At the r²SCAN level, B migration by the interstitial mechanism in TiSi (Pnma) (remark: not checked against measurements) shows a diffusion barrier along [010] without ZPE correction of 1.73 eV and an energy barrier to diffusion along [010] with zero-point correction of 1.72 eV.